Calculated properties

compound  space group  case  method  remark  bulk resistivity at room temperature [μΩ-cm]
ordered Ti0.25Hf0.75B  Pmm2  -  r²SCAN  -  20
TiGeSi  F222  -  PBEsol  -  13
V3MoSi2  Fmm2  at the lattice parameters of Ta3MoSi2  r²SCAN  doubtful  165
Sc2Ni2Zn  Immm  -  r²SCAN  -  21
TiMo3  Cmcm  -  r²SCAN  -  9
SrAuLiSi2  I-4m2  -  PBEsol  -  16
SrNi2Al  R-3m  -  r²SCAN  -  14
Mg2TaPt3  P4/mmm  -  PBEsol  -  9
ScZr4TiSi4  P4/m  -  PBEsol  -  80
CoPdGe2Si2  R-3m  -  PBEsol  -  21
W2CuPt  P4/mmm  -  r²SCAN  -  23
RuRh4Al5  P4/mmm  -  PBEsol  -  5
SrIrAl4Si2  P4/mmm  -  PBEsol  -  28
W2IrPt  Pmmm  -  PBEsol  -  18
AgPt2Si  C2/m  at the lattice parameters of RhPt2Si  PBEsol  -  16
MgTaCu2  P4/mmm  -  r²SCAN  -  15